DFT results

- NbTaC2(11-20) surface in P-6m2, no. 187, 4.5 Å slab: PBEsol electronic density of states near the Fermi level (within about 0.2 eV) 0.599 states/eV per atom
- tetragonal tungsten silicide(110) surface, 4.5 Å slab: PBEsol electronic density of states near the Fermi level (within about 0.2 eV) 0.711 states/eV per atom
- Pd2Pt3(001) surface in C2/m, no. 12, 8.7 Å slab: WC electronic density of states near the Fermi level (within about 0.2 eV) 1.755 states/eV per atom
- CuAu-type BiLi(110) surface, 9.4 Å slab: PBE (remark: doubtful) electronic density of states near the Fermi level (within about 0.2 eV) 0.459 states/eV per atom
- TiIrSi2 in Pmc21, (010) surface, 9.3 Å film: r2SCAN+rVV10 electronic density of states near the Fermi level (within about 0.2 eV) 0.618 states/eV per atom
- Sn2CdAu in P-3m1, no. 164: WC electronic density of states near the Fermi level (within about 0.2 eV) 0.347 states/eV per atom, ⟨vF⟩ 8.570 10⁵ m/s
- MoTiC2 in R-3m, no. 166: PBE electronic density of states near the Fermi level (within about 0.2 eV) 0.340 states/eV per atom, ⟨vF⟩ 5.118 10⁵ m/s
- Pb2Si in Imm2, (010) surface, 13.9 Å film: MS2 (remark: doubtful: the cells may differ in a second way, such as a distortion that only some of them made, so their differences needn't come from the stated change) electronic density of states near the Fermi level (within about 0.2 eV) 0.315 states/eV per atom
- MnMo(010) surface in Cmmm, no. 65, 16.9 Å slab: PBEsol (remark: doubtful) electronic density of states near the Fermi level (within about 0.2 eV) 1.123 states/eV per atom, spin polarization near the Fermi level 29.23 %, maximum local spin moment 2.036 μ_B
- rocksalt yttrium monoantimonide(001) surface in Fm-3m, no. 225, 18.6 Å slab: PBE electronic density of states near the Fermi level (within about 0.2 eV) 0.119 states/eV per atom
- AlNiAg(110) surface in I4mm, no. 107, 8.5 Å slab: optB88-vdW electronic density of states near the Fermi level (within about 0.2 eV) 0.450 states/eV per atom
- NiCo2Si6(10-10) surface in P-3m1, no. 164, 13.0 Å slab: LDA electronic density of states near the Fermi level (within about 0.2 eV) 0.365 states/eV per atom
- nickel disilicide, (111) thin film, ca. 9 Å thick, outermost silicon exchanged for vanadium: BLYP electronic density of states near the Fermi level (within about 0.2 eV) 0.601 states/eV per atom, spin polarization near the Fermi level 64.77 %, maximum local spin moment 1.134 μ_B
- SnHfSe4(001) surface in I41/a, no. 88, 6.9 Å slab: PBEsol (remark: doubtful) electronic density of states near the Fermi level (within about 0.2 eV) 0.291 states/eV per atom
- rock-salt NbC in Fm-3m, (001) surface, 4.4 Å film: PBEsol electronic density of states near the Fermi level (within about 0.2 eV) 0.352 states/eV per atom
- Al2CuCo(100) surface in Pmn21, no. 31, 6.2 Å slab: PBE electronic density of states near the Fermi level (within about 0.2 eV) 0.688 states/eV per atom
- quicksilver(11-20) surface in P6/mmm, no. 191, 8.4 Å slab: PBEsol (remark: doubtful) electronic density of states near the Fermi level (within about 0.2 eV) 0.143 states/eV per atom
- WC-type niobium(III) nitride(11-20) surface, 11.7 Å slab: PBEsol electronic density of states near the Fermi level (within about 0.2 eV) 0.406 states/eV per atom
- AuAg(101) surface in P4/mmm, no. 123, 7.0 Å slab: PBE electronic density of states near the Fermi level (within about 0.2 eV) 0.268 states/eV per atom
- PdNiSi2 in P21/m, (010) surface, 10.2 Å film: r2SCAN electronic density of states near the Fermi level (within about 0.2 eV) 0.352 states/eV per atom
- Ag2Mg, (001) thin film, film thickness ca. 10 Å, {0001} surface in the underlying hexagonal setting, Sn substitution at the outermost Ag positions: PBE electronic density of states near the Fermi level (within about 0.2 eV) 0.327 states/eV per atom
- elemental bismuth-I(0001) surface, 15.5 Å slab: PBE (remark: doubtful) electronic density of states near the Fermi level (within about 0.2 eV) 0.136 states/eV per atom
- Pd2CaGe2(100) surface in I4/mmm, no. 139, 6.5 Å slab: PBE electronic density of states near the Fermi level (within about 0.2 eV) 0.539 states/eV per atom
- MnP-type PtGe in Pnma: PBE electronic density of states near the Fermi level (within about 0.2 eV) 0.248 states/eV per atom
- ReMoS3Se in Pmn21, no. 31, 2D sheet, 2 ML: LDA electronic density of states near the Fermi level (within about 0.2 eV) 0.458 states/eV per atom
- Pt2GeSi(010) surface in P21/m, no. 11, 3.7 Å slab: LDA electronic density of states near the Fermi level (within about 0.2 eV) 0.594 states/eV per atom
- Mo5W(100) surface in C2/m, no. 12, 15.4 Å slab: rev-vdW-DF2 electronic density of states near the Fermi level (within about 0.2 eV) 0.666 states/eV per atom
- B2 CuSc(110) surface, 13.8 Å slab: PBE electronic density of states near the Fermi level (within about 0.2 eV) 0.890 states/eV per atom
- In in I-43d, (001) surface, 5.6 Å film: PBEsol electronic density of states near the Fermi level (within about 0.2 eV) 0.481 states/eV per atom
- FeCoNi in Imm2, (010) surface, 7.0 Å film: PBE electronic density of states near the Fermi level (within about 0.2 eV) 1.145 states/eV per atom, spin polarization near the Fermi level -72.41 %, maximum local spin moment 2.935 μ_B
- TiRu in Pm-3m, no. 221: PBEsol electronic density of states near the Fermi level (within about 0.2 eV) 0.253 states/eV per atom, ⟨vF⟩ 7.514 10⁵ m/s
- SnNaS2(11-20) surface in R-3m, no. 166, 3.8 Å slab: PBEsol electronic density of states near the Fermi level (within about 0.2 eV) 0.657 states/eV per atom